Computed values

[r2SCAN] tetragonal Mn₂AuIn (P4/mmm) (remark: doubtful: it includes the strain energy of another functional's geometry): ΔEf = -0.18 eV atom⁻¹
[PBE+D3(BJ)] trigonal SnTaS₂Se₂ (P3m1): ΔEf = -0.55 eV atom⁻¹
[PBEsol] tetragonal MnFePtNi₉ (P4mm): ΔEf = -0.07 eV atom⁻¹
[PBE+D3(BJ)] monoclinic Mo₂Re₂S₅Se₃ (Pm): ΔEf = -0.60 eV atom⁻¹
[r2SCAN] orthorhombic GeO₂ (Pccn): ΔEf = -1.72 eV atom⁻¹; vs observed: GeO2 (phase not stated): formation enthalpy = -1.859 eV/atom (298 K)
[r2SCAN] tetragonal InAuSb₂ (P4̄m2): ΔEf = 0.01 eV atom⁻¹
[PBE+D3] MgHgZnTe3 (P3m1) (remark: doubtful: it includes the strain energy of another functional's geometry): ΔEf = -0.42 eV atom⁻¹
[SevenNet-l3i5 (machine-learned potential)] TiTaNbSi3 (I4mm): ΔEf = -0.32 eV atom⁻¹
[LDA] trigonal Mn₂Sb₂O₅ (P3̄m1) (remark: doubtful: it includes the strain energy of another functional's geometry): ΔEf = -1.07 eV atom⁻¹
[MACE-MPA-0 (machine-learned potential)] Pt5PdGe2Si (Pm): ΔEf = -0.46 eV atom⁻¹
[MACE-MPA-0 (machine-learned potential)] Ba2AgAuBi2 (P-6m2): ΔEf = -0.73 eV atom⁻¹
[r2SCAN] PtAl3 (R-3m): ΔEf = -0.43 eV atom⁻¹
[PET-OMAD-S (machine-learned potential)] trigonal Ca₂Mg₄SbBi₃ (P3m1): ΔEf = -0.62 eV atom⁻¹
[PET-OMAD-S (machine-learned potential)] tetragonal Pt₆SbP (I4mm): ΔEf = -0.11 eV atom⁻¹
[PBE+U] orthorhombic EuRhGaAl₃ (Pmma): ΔEf = -0.59 eV atom⁻¹
[PBE] LiHo4Fe4Cu3 (P63mc): ΔEf = 0.09 eV atom⁻¹
[WC] tetragonal Cs₂CuAsBr₆ (P4/mmm): ΔEf = -1.22 eV atom⁻¹
[PBEsol] trigonal Sn₂Ge₃C₇ (P3m1): ΔEf = 1.00 eV atom⁻¹
[MACE-MPA-0 (machine-learned potential)] monoclinic NiZnSSe (Cm): ΔEf = -0.42 eV atom⁻¹
[PBEsol] Sn3SSeTe (P3m1): ΔEf = -0.39 eV atom⁻¹
[MACE-MPA-0 (machine-learned potential)] Pd₂SeTe, ultrathin sheet: ΔEf = -0.22 eV atom⁻¹
[PET-OMat-S (machine-learned potential)] SmLaCrGa6 (F-43m): ΔEf = -0.49 eV atom⁻¹
[SevenNet-0 (machine-learned potential)] cubic Na₃GaF₆ (Fm3̄m): ΔEf = -2.68 eV atom⁻¹
[PBEsol] Pb2HfTiO6 (P4/mmm): ΔEf = -2.50 eV atom⁻¹
[PBEsol] monoclinic ZrTiO₄ (P2₁): ΔEf = -3.31 eV atom⁻¹; vs observed: ZrTiO4 (Pbcn): formation enthalpy = -2024.1 kJ/mol (298 K)
[PBEsol] cubic Ni₃AgN (Pm3̄m): ΔEf = -0.07 eV atom⁻¹
[PBEsol] Au2BiSbS4 (Cc) (remark: doubtful: it includes the strain energy of another functional's geometry): ΔEf = -0.12 eV atom⁻¹
[PET-OMAD-S (machine-learned potential)] orthorhombic MgZnTe₂ (Amm2) (remark: doubtful: it includes the strain energy of another functional's geometry): ΔEf = -0.42 eV atom⁻¹
[PET-OMat-S (machine-learned potential)] orthorhombic MgAl₃B₈ (Fmmm): ΔEf = -0.07 eV atom⁻¹
[LDA] 3C-SiC (F-43m) (remark: doubtful: it includes the strain energy of another functional's geometry): ΔEf = -0.29 eV atom⁻¹; vs observed: formation enthalpy = -65.3 kJ/mol (cubic, beta, 298.15 K)
[WC] rhombohedral WNi (R3̄m) (remark: doubtful: it includes the strain energy of another functional's geometry): ΔEf = 0.22 eV atom⁻¹
[r²SCAN+rVV10] orthorhombic ZrSiO₄ (Cmmm) (remark: doubtful: it includes the strain energy of another functional's geometry): ΔEf = -3.19 eV atom⁻¹; vs observed: ZrSiO4 (zircon, I41/amd): formation enthalpy = -2033.4 kJ/mol (298 K)